crystal  case  method  remark  classical hole capture barrier from the configuration coordinate diagram (initial charge +1) [eV]  PL peak position for radiative hole capture by the +1 charge state [eV]
tellurobismuthite (bismuth(III) telluride)  Cr interstitial (Cr_i)  HSE06  a lower state may be missing; this method missed its lab check on levels  0.18  0.34